Simulation summary

Q: What does ωB97X-D3(BJ) give for gaseous SnHMe3⁺ (doublet, cation of: hydridotrimethyltin)?
A: The lowest Hirshfeld spin population on one methyl ligand is 0.04 and the highest Hirshfeld spin population on one methyl ligand is 0.74.